Relaxed structures from a DFT study of Sc on Al's site next to Zr on Al's site in AlN (P63mc)

They can include metastable forms and reference structures, such as a clean host or a free molecule. Learned potentials proposed many of the starting structures, and made any amorphous part.

A periodic cell (Al148N150ScZr, charge +1), relaxed in HSE06:
300
Lattice="15.5237 0 0 -7.7618 13.4439 0 0 0 14.9044" pbc="T T T"
Al 7.751 4.497 -0.001
Al 6.217 7.154 -0.001
N 1.55 9.689 1.847
N -0.149 12.631 1.847
N 0.003 1.795 1.894
N 3.097 1.797 1.894
N 6.183 1.822 1.891
N 9.309 1.794 1.898
N 12.441 1.822 1.893
N -1.549 4.481 1.896
N 1.552 4.474 1.894
N 4.652 4.479 1.893
N 7.757 4.485 1.899
N 10.866 4.483 1.896
N -0.013 7.131 1.894
N 3.116 7.134 1.891
N -3.105 7.169 1.896
N 6.21 7.165 1.899
N 9.313 7.17 1.895
N -4.658 9.86 1.896
N -1.547 9.863 1.897
N 4.655 9.855 1.898
N 7.763 9.859 1.896
N -6.209 12.552 1.896
N -3.146 12.557 1.894
N 3.224 12.617 1.922
N 6.245 12.553 1.893
Zr 1.53 11.639 2.418
Al 1.551 0.899 2.482
Al 4.641 0.906 2.482
Al 13.982 0.903 2.483
Al 7.721 0.963 2.488
Al 10.898 0.968 2.501
Al 0.001 3.584 2.482
Al 3.102 3.584 2.482
Al 6.2 3.602 2.486
Al 9.312 3.6 2.486
Al 12.426 3.604 2.488
Al -1.564 6.259 2.488
Al 1.552 6.256 2.482
Al 4.666 6.258 2.486
Al 7.765 6.276 2.485
Al 10.864 6.277 2.481
Al -0.04 8.892 2.489
Al 3.142 8.895 2.488
Al -3.114 8.958 2.481
Al 6.221 8.954 2.486
Al 9.315 8.96 2.481
Al -4.677 11.65 2.488
Al 4.734 11.644 2.501
Al 7.781 11.649 2.488
Al -1.634 11.653 2.489
N 1.552 0.896 4.38
N 4.656 0.897 4.38
N 7.76 0.897 4.384
N 10.868 0.905 4.393
N 13.969 0.895 4.384
N -0.001 3.585 4.38
N 3.104 3.586 4.38
N 6.208 3.588 4.382
N 9.313 3.585 4.383
N 12.418 3.589 4.385
N -1.555 6.274 4.383
N 1.552 6.274 4.38
N 4.658 6.273 4.382
N 7.762 6.275 4.381
N 10.866 6.275 4.378
N -3.103 8.964 4.378
N 0 8.961 4.382
N 3.104 8.962 4.384
N 6.208 8.963 4.383
N 9.314 8.962 4.378
N 4.665 11.649 4.393
N -4.659 11.65 4.383
N -1.554 11.654 4.382
N 7.764 11.65 4.385
N 1.548 11.65 4.476
Al 0.002 1.794 4.967
Al 3.101 1.795 4.967
Al 6.2 1.8 4.974
Al 9.313 1.8 4.982
Al 12.426 1.802 4.981
Al -1.551 4.481 4.97
Al 1.552 4.478 4.967
Al 4.655 4.481 4.971
Al 7.76 4.485 4.969
Al 10.866 4.486 4.969
Al -3.108 7.17 4.968
Al -0.003 7.159 4.974
Al 3.106 7.159 4.974
Al 6.211 7.168 4.969
Al 9.314 7.171 4.967
Al 1.551 9.82 5.019
Al -4.659 9.857 4.968
Al -1.558 9.857 4.975
Al 4.662 9.855 4.982
Al 7.765 9.857 4.969
Al -6.209 12.55 4.97
Al 6.22 12.55 4.981
Al -3.116 12.552 4.974
Al -0.034 12.567 5.019
Al 3.137 12.567 5.008
N 0 1.793 6.861
N 3.104 1.793 6.863
N 6.209 1.793 6.867
N 9.314 1.79 6.878
N 12.417 1.793 6.876
N -1.552 4.482 6.864
N 1.552 4.482 6.863
N 4.656 4.481 6.865
N 7.761 4.482 6.863
N 10.866 4.483 6.863
N -3.106 7.171 6.863
N 0 7.171 6.868
N 3.104 7.17 6.867
N 6.209 7.17 6.863
N 9.314 7.171 6.863
N -4.657 9.859 6.863
N -1.551 9.86 6.869
N 1.552 9.854 6.896
N 4.654 9.861 6.878
N 7.762 9.858 6.863
N -6.209 12.549 6.864
N -3.105 12.548 6.868
N 6.208 12.546 6.876
N -0.005 12.55 6.896
N 3.11 12.551 6.891
Al 1.552 0.898 7.45
Al 0.001 3.585 7.45
Al 7.763 6.275 7.449
Al 4.654 0.899 7.453
Al 7.757 0.905 7.469
Al 10.868 0.9 7.477
Al 13.976 0.899 7.452
Al 3.103 3.585 7.451
Al 6.208 3.588 7.451
Al 9.314 3.592 7.451
Al 12.418 3.591 7.451
Al -1.556 6.273 7.451
Al 1.552 6.271 7.453
Al 4.659 6.272 7.451
Al 10.865 6.276 7.451
Al -3.109 8.961 7.452
Al -0.007 8.957 7.468
Al 3.109 8.955 7.469
Al 6.214 8.96 7.451
Al 9.315 8.961 7.451
Al -1.562 11.649 7.468
Al 7.766 11.649 7.451
Al -4.66 11.65 7.451
Al 1.556 11.654 7.475
Al 4.66 11.652 7.477
N 1.552 0.897 9.345
N 4.655 0.898 9.347
N 13.976 0.9 9.344
N 0 3.586 9.345
N 3.104 3.585 9.346
N 6.208 3.586 9.346
N 9.314 3.591 9.344
N 12.418 3.591 9.344
N -1.555 6.275 9.345
N 1.552 6.272 9.347
N 4.657 6.273 9.346
N 7.762 6.275 9.344
N 10.866 6.275 9.346
N -3.107 8.962 9.347
N 6.214 8.96 9.344
N 9.315 8.962 9.346
N -4.658 11.65 9.345
N 7.765 11.649 9.344
N 7.757 0.898 9.359
N 10.866 0.891 9.38
N -0.003 8.961 9.36
N 3.103 8.958 9.359
N -1.556 11.65 9.36
N 1.557 11.655 9.382
N 4.652 11.655 9.38
Al 0.004 1.795 9.934
Al 3.102 1.794 9.933
Al 6.201 1.798 9.935
Al 9.306 1.805 9.929
Al 12.431 1.802 9.927
Al -1.551 4.483 9.93
Al 1.552 4.479 9.933
Al 4.655 4.481 9.932
Al 7.76 4.485 9.931
Al 10.866 4.485 9.933
Al -3.107 7.17 9.933
Al -0.002 7.162 9.932
Al 3.105 7.161 9.935
Al 6.211 7.167 9.931
Al 9.314 7.17 9.933
Al 4.663 9.847 9.929
Al -4.659 9.858 9.933
Al -1.56 9.855 9.937
Al 1.551 9.851 9.943
Al 7.764 9.857 9.933
Al -6.208 12.549 9.93
Al -3.113 12.551 9.932
Al -0.008 12.551 9.943
Al 6.223 12.554 9.927
Al 3.104 12.548 9.984
N 0.004 1.795 11.831
N 3.102 1.795 11.83
N 6.2 1.798 11.831
N 9.298 1.812 11.817
N 12.438 1.809 11.815
N -1.547 4.485 11.824
N 1.552 4.479 11.83
N 4.654 4.48 11.828
N 7.756 4.486 11.826
N 10.866 4.484 11.831
N -3.106 7.17 11.83
N -0.001 7.159 11.826
N 3.104 7.161 11.831
N 6.21 7.164 11.826
N 9.313 7.17 11.83
N 1.548 9.845 11.847
N 4.665 9.836 11.817
N -4.659 9.859 11.83
N -1.56 9.855 11.831
N 7.763 9.858 11.831
N -6.205 12.551 11.824
N -3.115 12.553 11.826
N -0.015 12.551 11.847
N 6.233 12.557 11.815
N 3.103 12.547 11.942
Al 1.553 0.897 12.415
Al 4.65 0.899 12.415
Al 7.754 0.914 12.405
Al 13.978 0.901 12.412
Al 10.868 0.968 12.384
Al 0.001 3.587 12.415
Al 3.104 3.585 12.414
Al 6.206 3.591 12.413
Al 9.308 3.603 12.417
Al 12.425 3.6 12.413
Al -1.556 6.271 12.413
Al 1.551 6.267 12.415
Al 4.66 6.269 12.413
Al 7.762 6.275 12.416
Al 10.865 6.277 12.417
Al -0.018 8.942 12.406
Al 3.116 8.949 12.405
Al 6.221 8.949 12.417
Al -3.113 8.959 12.418
Al 9.315 8.961 12.417
Al -1.58 11.647 12.406
Al 1.506 11.625 12.428
Al 4.72 11.618 12.384
Al -4.662 11.651 12.413
Al 7.778 11.65 12.413
N 1.553 0.897 14.314
N 4.652 0.899 14.315
N 7.757 0.918 14.304
N 13.969 0.896 14.316
N 10.87 1.092 14.258
N 0.001 3.586 14.314
N 3.104 3.585 14.313
N 6.206 3.593 14.312
N 9.298 3.625 14.315
N 12.434 3.627 14.309
N -1.559 6.272 14.31
N 1.552 6.269 14.315
N 4.662 6.268 14.312
N 7.764 6.276 14.313
N 10.865 6.281 14.314
N -0.036 8.92 14.301
N 3.121 8.949 14.304
N 6.236 8.929 14.315
N -3.113 8.959 14.317
N 9.319 8.959 14.314
N -4.663 11.648 14.31
N -1.608 11.642 14.301
N 4.828 11.558 14.258
N 7.805 11.645 14.309
N 1.412 11.571 14.363
Sc 3.16 12.58 14.731
Al 1.524 9.762 14.845
Al -0.098 12.573 14.845
Al 0.004 1.796 14.9
Al 3.1 1.797 14.9
Al 6.194 1.809 14.896
Al 9.296 1.85 14.895
Al 12.445 1.855 14.897
Al -1.543 4.493 14.902
Al 1.553 4.476 14.9
Al 4.653 4.48 14.899
Al 10.867 4.494 14.897
Al -0.012 7.142 14.898
Al 3.111 7.15 14.896
Al -3.108 7.168 14.899
Al 9.314 7.171 14.899
Al 4.697 9.816 14.894
Al -4.661 9.858 14.899
Al -1.566 9.852 14.891
Al 7.773 9.854 14.897
Al 6.276 12.54 14.897
Al -6.195 12.551 14.902
Al -3.136 12.553 14.898

A periodic cell (Al148N150ScZr, net moment 1 μB), relaxed in HSE06:
300
Lattice="15.5237 0 0 -7.7618 13.4439 0 0 0 14.9044" pbc="T T T"
Al 0 1.796 -0.001
Al 3.097 1.797 -0.001
Al 6.194 1.807 0.001
Al -1.556 4.477 0.003
Al 1.549 4.478 -0.001
Al 4.663 4.461 0.002
Al 7.755 4.489 0
Al 6.222 7.159 0
Al -4.676 9.863 0
Al 4.716 9.856 0.004
Al 7.776 9.859 -0.001
Al -6.196 12.555 0.003
Al -3.132 12.557 0.002
N 0 1.794 1.898
N 3.102 1.795 1.897
N 6.206 1.792 1.9
N 9.311 1.797 1.901
N 12.422 1.8 1.901
N -1.552 4.482 1.901
N 1.552 4.484 1.898
N 4.656 4.477 1.9
N 7.757 4.482 1.899
N 10.865 4.482 1.897
N -3.106 7.171 1.898
N -0.006 7.166 1.899
N 3.109 7.17 1.895
N 6.211 7.164 1.902
N 9.313 7.17 1.898
N 4.671 9.849 1.919
N -4.661 9.862 1.9
N -1.558 9.857 1.9
N 7.767 9.86 1.901
N -3.107 12.55 1.901
N 0.003 12.542 1.894
N 6.214 12.546 1.898
N -6.206 12.552 1.901
N 1.544 9.835 2.048
N 3.115 12.563 2.065
Al 1.551 0.899 2.485
Al 4.653 0.898 2.485
Al 7.763 0.898 2.486
Al 10.87 0.922 2.521
Al 13.969 0.896 2.484
Al -0.001 3.585 2.484
Al 3.102 3.585 2.485
Al 6.21 3.584 2.487
Al 9.311 3.588 2.484
Al 12.418 3.588 2.486
Al -1.56 6.268 2.489
Al 1.551 6.274 2.487
Al 4.664 6.267 2.489
Al 7.764 6.271 2.485
Al 10.864 6.273 2.482
Al -0.038 8.939 2.535
Al 3.141 8.946 2.546
Al -3.115 8.962 2.487
Al 6.225 8.955 2.493
Al 9.315 8.961 2.485
Al 4.673 11.644 2.528
Al -4.659 11.653 2.488
Al -1.555 11.652 2.489
Al 7.767 11.652 2.486
Al 1.556 11.667 2.553
N 1.552 0.898 4.381
N 4.654 0.898 4.381
N 7.761 0.895 4.386
N 10.867 0.919 4.416
N 13.971 0.897 4.384
N 0 3.587 4.381
N 3.103 3.586 4.381
N 6.209 3.585 4.382
N 9.312 3.589 4.382
N 12.419 3.589 4.384
N -1.554 6.273 4.385
N 1.552 6.276 4.386
N 4.657 6.271 4.385
N 7.763 6.273 4.382
N 10.866 6.274 4.38
N -3.108 8.962 4.384
N -0.016 8.952 4.418
N 3.117 8.954 4.425
N 6.217 8.957 4.391
N 9.316 8.961 4.382
N 4.674 11.641 4.421
N -4.658 11.651 4.383
N -1.554 11.651 4.388
N 1.538 11.653 4.436
N 7.766 11.652 4.384
Al 0 1.794 4.966
Al 3.103 1.793 4.967
Al 6.206 1.793 4.965
Al 9.31 1.801 4.978
Al 12.423 1.801 4.979
Al -1.553 4.481 4.969
Al 1.551 4.48 4.967
Al 4.657 4.478 4.968
Al 7.761 4.482 4.968
Al 10.865 4.482 4.967
Al -3.108 7.169 4.969
Al -0.005 7.161 4.985
Al 3.107 7.159 4.987
Al 6.213 7.166 4.969
Al 9.315 7.169 4.968
Al -4.66 9.859 4.968
Al -1.563 9.859 4.983
Al 1.548 9.853 4.982
Al 4.672 9.854 4.996
Al 7.767 9.859 4.968
Al -6.208 12.55 4.967
Al -3.109 12.55 4.966
Al -0.009 12.552 4.991
Al 3.109 12.555 4.966
Al 6.219 12.55 4.98
N 0.002 1.795 6.862
N 3.103 1.794 6.863
N 6.204 1.794 6.86
N 9.311 1.797 6.871
N 12.422 1.797 6.873
N -1.552 4.482 6.865
N 1.551 4.479 6.863
N 4.656 4.479 6.863
N 7.761 4.482 6.864
N 10.866 4.483 6.864
N -3.107 7.169 6.865
N -0.002 7.166 6.878
N 3.105 7.163 6.879
N 6.211 7.166 6.863
N 9.314 7.17 6.864
N -4.658 9.859 6.864
N -1.558 9.858 6.875
N 1.551 9.855 6.882
N 4.661 9.855 6.888
N 7.766 9.859 6.863
N -0.005 12.55 6.885
N 3.105 12.549 6.872
N -6.208 12.55 6.862
N -3.11 12.55 6.86
N 6.216 12.551 6.873
Al 1.552 0.898 7.45
Al 4.654 0.898 7.448
Al 7.757 0.905 7.448
Al 10.866 0.899 7.45
Al 6.209 3.585 7.448
Al 6.22 8.957 7.45
Al -4.659 11.652 7.449
Al -1.563 11.652 7.449
Al 4.66 11.657 7.45
Al 7.767 11.65 7.449
Al 13.975 0.901 7.45
Al -0.001 3.585 7.451
Al 3.103 3.584 7.45
Al 9.313 3.589 7.452
Al 12.418 3.588 7.452
Al -1.558 6.271 7.454
Al 1.55 6.267 7.454
Al 4.663 6.268 7.451
Al 7.764 6.272 7.451
Al 10.865 6.273 7.452
Al -3.111 8.96 7.453
Al -0.004 8.961 7.458
Al 3.104 8.958 7.457
Al 9.315 8.961 7.451
Al 1.555 11.651 7.457
N 1.551 0.898 9.346
N 4.653 0.898 9.344
N 7.755 0.909 9.334
N 10.865 0.899 9.349
N 13.975 0.903 9.341
N -0.001 3.586 9.347
N 3.103 3.585 9.347
N 6.209 3.586 9.344
N 9.314 3.59 9.346
N 12.417 3.589 9.346
N -1.559 6.272 9.348
N 1.548 6.267 9.345
N 4.665 6.268 9.343
N 7.764 6.272 9.347
N 10.865 6.274 9.349
N -3.111 8.96 9.347
N 6.222 8.955 9.339
N 9.315 8.961 9.347
N 7.769 11.648 9.342
N -4.66 11.651 9.344
N -1.568 11.651 9.336
N 4.662 11.657 9.347
N -0.004 8.961 9.36
N 3.104 8.956 9.357
N 1.552 11.649 9.37
Al 0 1.794 9.935
Al 3.102 1.793 9.934
Al 6.204 1.796 9.931
Al 9.308 1.797 9.925
Al 12.422 1.797 9.927
Al -1.555 4.48 9.934
Al 1.55 4.477 9.936
Al 4.658 4.477 9.932
Al 7.761 4.481 9.934
Al 10.865 4.482 9.936
Al -3.109 7.169 9.936
Al -0.004 7.16 9.928
Al 3.108 7.151 9.917
Al 6.214 7.168 9.934
Al 9.314 7.17 9.935
Al 1.552 9.849 9.941
Al -4.661 9.86 9.933
Al -1.565 9.864 9.924
Al 4.673 9.856 9.905
Al 7.766 9.859 9.934
Al -6.209 12.549 9.932
Al -3.113 12.551 9.932
Al -0.022 12.561 9.899
Al 3.115 12.555 9.938
Al 6.223 12.555 9.919
N 0.002 1.797 11.832
N 3.1 1.795 11.831
N 6.197 1.799 11.826
N 9.3 1.799 11.816
N 12.429 1.8 11.817
N -1.553 4.479 11.828
N 1.55 4.478 11.834
N 4.656 4.473 11.827
N 7.758 4.482 11.829
N 10.865 4.481 11.833
N 3.111 7.136 11.806
N -3.108 7.171 11.833
N -0.005 7.154 11.821
N 6.212 7.166 11.831
N 9.314 7.17 11.832
N 4.684 9.849 11.786
N -4.663 9.862 11.829
N -1.571 9.869 11.817
N 7.767 9.861 11.83
N -6.206 12.553 11.827
N -3.119 12.555 11.827
N -0.046 12.573 11.776
N 3.119 12.552 11.85
N 6.237 12.561 11.804
N 1.557 9.837 11.868
Al 3.161 8.926 12.341
Al 1.505 11.686 12.317
Al 1.55 0.898 12.417
Al 4.65 0.9 12.416
Al 7.75 0.907 12.408
Al 10.865 0.931 12.409
Al 13.972 0.899 12.413
Al -0.003 3.585 12.419
Al 3.103 3.584 12.417
Al 6.208 3.585 12.417
Al 9.309 3.588 12.42
Al 12.419 3.586 12.419
Al -1.561 6.266 12.417
Al 1.551 6.27 12.411
Al 4.668 6.259 12.412
Al 7.764 6.272 12.42
Al 10.863 6.272 12.421
Al -0.045 8.943 12.387
Al -3.118 8.964 12.419
Al 6.222 8.958 12.424
Al 9.314 8.962 12.42
Al 4.707 11.636 12.376
Al -4.662 11.654 12.418
Al -1.569 11.66 12.409
Al 7.772 11.654 12.417
N 3.276 8.836 14.223
N 4.844 11.58 14.233
N 1.346 11.74 14.153
N 1.551 0.901 14.317
N 4.646 0.903 14.318
N 7.736 0.934 14.31
N 13.974 0.903 14.317
N 10.863 1.047 14.274
N -0.001 3.588 14.318
N 3.101 3.587 14.317
N 6.208 3.586 14.315
N 9.298 3.614 14.316
N 12.427 3.608 14.315
N 4.686 6.232 14.312
N -1.574 6.253 14.314
N 1.549 6.278 14.318
N 7.767 6.271 14.316
N 10.861 6.274 14.317
N -0.151 8.891 14.272
N 6.252 8.937 14.321
N -3.147 8.958 14.316
N 9.315 8.958 14.316
N -4.663 11.653 14.316
N -1.607 11.655 14.313
N 7.808 11.651 14.315
Al 9.303 1.826 14.898
Al 12.422 1.825 14.901
Al 10.863 4.483 14.9
Al -0.039 7.132 14.903
Al 3.148 7.098 14.898
Al -3.116 7.168 14.901
Al 9.313 7.169 14.902
Al -1.616 9.86 14.9
Zr 1.635 9.858 14.874
Sc 3.122 12.489 14.88
Al 6.268 12.548 14.896
Al -0.089 12.598 14.892

A periodic cell (Al148N150ScZr, charge -1, net moment 2 μB), relaxed in HSE06:
300
Lattice="15.5237 0 0 -7.7618 13.4439 0 0 0 14.9044" pbc="T T T"
Al -0.002 1.791 0.001
Al 6.208 1.793 0.001
Al 9.312 1.793 0.004
Al 12.418 1.793 -0.001
Al 4.657 4.481 0.001
Al 7.761 4.481 0.004
Al 10.865 4.482 0
Al 6.208 7.168 0.004
Al 9.313 7.169 0
Al 1.544 9.855 0.032
Al 7.762 9.859 -0.001
Al -6.212 12.548 0.001
Al 6.209 12.548 0.005
N -0.002 1.789 1.897
N 3.1 1.791 1.893
N 6.204 1.795 1.895
N 9.31 1.793 1.9
N 12.42 1.792 1.892
N -1.556 4.467 1.882
N 1.55 4.468 1.886
N 4.656 4.477 1.895
N 7.76 4.481 1.9
N 10.863 4.48 1.896
N -3.113 7.166 1.881
N -0.007 7.151 1.882
N 3.109 7.151 1.869
N 6.207 7.167 1.9
N 9.311 7.169 1.896
N -4.672 9.864 1.882
N -1.573 9.864 1.882
N 4.67 9.865 1.879
N 7.761 9.861 1.892
N -6.214 12.548 1.897
N 6.209 12.548 1.901
N -3.118 12.553 1.886
N -0.015 12.562 1.869
N 3.116 12.556 1.879
N 1.536 9.85 1.971
Al 1.55 0.895 2.484
Al 4.653 0.898 2.481
Al 7.755 0.898 2.491
Al 10.868 0.9 2.485
Al 13.968 0.895 2.486
Al -0.003 3.582 2.481
Al 3.104 3.582 2.481
Al 6.207 3.584 2.487
Al 9.312 3.584 2.488
Al 12.416 3.581 2.481
Al -1.567 6.257 2.468
Al 1.559 6.264 2.462
Al 4.655 6.267 2.492
Al 7.759 6.273 2.488
Al 10.863 6.272 2.485
Al -0.058 8.93 2.508
Al 3.141 8.936 2.47
Al -3.127 8.959 2.468
Al 6.212 8.963 2.485
Al 9.309 8.963 2.481
Al 4.653 11.649 2.486
Al -4.662 11.651 2.481
Al -1.559 11.663 2.462
Al 1.547 11.697 2.47
Al 7.759 11.65 2.486
N -1.598 6.213 4.349
N 1.574 6.243 4.348
N 3.274 8.864 4.323
N -3.181 8.954 4.349
N -1.569 11.686 4.348
N 1.551 11.848 4.323
N 1.55 0.895 4.381
N 4.649 0.906 4.376
N 7.742 0.926 4.388
N 10.881 0.934 4.377
N 13.971 0.895 4.384
N -0.003 3.576 4.381
N 3.109 3.574 4.376
N 6.209 3.585 4.383
N 9.31 3.589 4.384
N 12.409 3.577 4.374
N 4.673 6.242 4.388
N 7.763 6.27 4.384
N 10.857 6.269 4.381
N -0.221 8.835 4.386
N 6.248 8.957 4.377
N 9.302 8.959 4.374
N -4.666 11.654 4.381
N 4.654 11.65 4.387
N 7.76 11.652 4.384
Al -0.022 7.06 4.926
Al -1.659 9.895 4.926
Sc 1.56 9.864 4.917
Al -0.001 1.788 4.971
Al 3.101 1.791 4.969
Al 6.199 1.801 4.972
Al 9.311 1.795 4.967
Al 12.423 1.8 4.972
Al -1.568 4.455 4.971
Al 1.557 4.465 4.966
Al 4.659 4.469 4.972
Al 7.759 4.481 4.968
Al 10.865 4.48 4.966
Al 3.117 7.146 4.978
Al -3.105 7.171 4.954
Al 6.209 7.167 4.967
Al 9.311 7.17 4.966
Al 4.702 9.844 4.976
Al -4.688 9.86 4.971
Al 7.77 9.859 4.972
Al 6.206 12.546 4.973
Al -6.215 12.55 4.971
Al -3.117 12.561 4.966
Al -0.015 12.571 4.978
Al 3.114 12.595 4.976
N -0.011 6.889 6.798
N -1.801 9.991 6.798
N 0 1.785 6.867
N 3.101 1.791 6.867
N 6.205 1.8 6.873
N 9.313 1.801 6.872
N 12.426 1.8 6.87
N -1.578 4.428 6.867
N 1.576 4.43 6.863
N 4.661 4.474 6.873
N 7.761 4.481 6.868
N 10.863 4.48 6.868
N -3.105 7.171 6.863
N 3.112 7.163 6.886
N 6.216 7.166 6.872
N 9.311 7.168 6.868
N -4.716 9.864 6.867
N 4.739 9.861 6.872
N 7.771 9.862 6.87
N -6.216 12.553 6.867
N -3.137 12.595 6.863
N -0.003 12.559 6.886
N 3.147 12.618 6.872
N 6.216 12.552 6.871
N 1.839 10.025 7.006
Zr 0.034 8.982 7.078
Al 0 3.577 7.448
Al 10.865 6.273 7.448
Al -4.665 11.656 7.448
Al 1.552 0.896 7.453
Al 4.648 0.915 7.459
Al 7.759 0.908 7.46
Al 10.879 0.929 7.465
Al 13.971 0.896 7.454
Al 3.116 3.569 7.459
Al 6.212 3.587 7.458
Al 9.311 3.59 7.454
Al 12.407 3.573 7.462
Al -1.581 6.208 7.46
Al 1.575 6.212 7.457
Al 4.665 6.266 7.46
Al 7.764 6.27 7.454
Al -3.176 8.972 7.46
Al 3.211 8.967 7.502
Al 6.243 8.958 7.465
Al 9.297 8.959 7.462
Al -1.595 11.702 7.457
Al 1.609 11.742 7.502
Al 4.659 11.653 7.454
Al 7.761 11.652 7.454
N 10.866 6.274 9.349
N 1.553 0.897 9.352
N 4.656 0.903 9.358
N 7.76 0.909 9.36
N 10.872 0.913 9.364
N 13.972 0.899 9.354
N 0.001 3.584 9.35
N 3.109 3.581 9.358
N 6.213 3.587 9.355
N 9.314 3.59 9.353
N 12.417 3.587 9.36
N -1.557 6.267 9.356
N 1.562 6.264 9.356
N 4.667 6.267 9.36
N 7.766 6.272 9.353
N 3.152 8.947 9.396
N -3.114 8.963 9.356
N 0.014 8.971 9.379
N 6.227 8.96 9.364
N 9.314 8.96 9.359
N -4.658 11.654 9.35
N -1.556 11.666 9.356
N 1.562 11.701 9.396
N 4.66 11.654 9.361
N 7.764 11.652 9.354
Al 0.001 1.793 9.936
Al 3.103 1.792 9.943
Al 6.208 1.797 9.941
Al 9.315 1.799 9.942
Al 12.424 1.798 9.945
Al -1.55 4.481 9.94
Al 1.553 4.478 9.939
Al 4.66 4.479 9.941
Al 7.763 4.483 9.94
Al 10.866 4.484 9.938
Al -3.103 7.172 9.935
Al 0.006 7.187 9.917
Al 3.112 7.164 9.95
Al 6.215 7.168 9.942
Al 9.316 7.169 9.938
Al -4.657 9.862 9.94
Al -1.535 9.856 9.917
Al 1.565 9.867 9.892
Al 7.769 9.861 9.945
Al -6.209 12.549 9.936
Al 6.212 12.55 9.937
Al -3.108 12.551 9.939
Al -0.002 12.558 9.95
Al 4.677 9.862 9.959
Al 3.117 12.564 9.959
N 0.001 1.792 11.833
N 3.103 1.792 11.838
N 6.208 1.796 11.837
N 9.315 1.797 11.838
N 12.422 1.795 11.841
N -1.552 4.479 11.836
N 1.553 4.476 11.835
N 4.659 4.479 11.837
N 7.762 4.482 11.838
N 10.865 4.483 11.836
N -3.106 7.17 11.833
N 0.001 7.166 11.83
N 3.108 7.166 11.849
N 6.213 7.169 11.838
N 9.314 7.169 11.836
N -4.66 9.862 11.836
N -1.556 9.863 11.83
N 1.565 9.867 11.824
N 7.766 9.861 11.841
N -6.21 12.55 11.833
N -3.109 12.552 11.835
N -0.003 12.553 11.849
N 6.214 12.551 11.835
N 4.669 9.863 11.854
N 3.114 12.556 11.854
Al 1.551 0.896 12.421
Al 4.657 0.898 12.421
Al 7.761 0.901 12.422
Al 10.867 0.903 12.426
Al 13.973 0.897 12.422
Al 0 3.583 12.418
Al 3.105 3.585 12.421
Al 6.21 3.586 12.424
Al 9.314 3.587 12.424
Al 12.419 3.587 12.42
Al -1.549 6.276 12.412
Al 1.549 6.272 12.415
Al 4.66 6.272 12.422
Al 7.763 6.274 12.424
Al 10.867 6.275 12.419
Al -3.102 8.965 12.412
Al 0.01 8.969 12.395
Al 3.102 8.969 12.418
Al 6.215 8.961 12.426
Al 9.316 8.962 12.42
Al 1.556 11.647 12.418
Al -4.659 11.653 12.418
Al -1.556 11.65 12.415
Al 4.664 11.656 12.427
Al 7.763 11.654 12.422
N 1.55 0.896 14.318
N 4.656 0.899 14.316
N 7.761 0.903 14.314
N 10.864 0.902 14.319
N 13.971 0.896 14.318
N -0.001 3.58 14.312
N 3.106 3.584 14.316
N 6.21 3.586 14.319
N 9.312 3.586 14.321
N 12.415 3.585 14.315
N -1.556 6.271 14.309
N 1.55 6.268 14.311
N 4.662 6.27 14.314
N 7.762 6.273 14.321
N 10.863 6.272 14.314
N -3.109 8.962 14.309
N 0.002 8.964 14.313
N 3.099 8.966 14.328
N 6.213 8.958 14.319
N 9.312 8.96 14.315
N 1.552 11.645 14.328
N -4.662 11.654 14.312
N -1.559 11.653 14.311
N 4.662 11.655 14.317
N 7.761 11.652 14.318
Al 3.103 1.792 14.903
Al -1.554 4.478 14.895
Al 1.55 4.477 14.898
Al -3.107 7.169 14.893
Al -0.002 7.168 14.892
Al 3.105 7.164 14.889
Al -4.661 9.86 14.895
Al -1.555 9.859 14.892
Al 4.66 9.861 14.896
Al -3.11 12.549 14.898
Al -0.006 12.552 14.889
Al 3.108 12.55 14.896
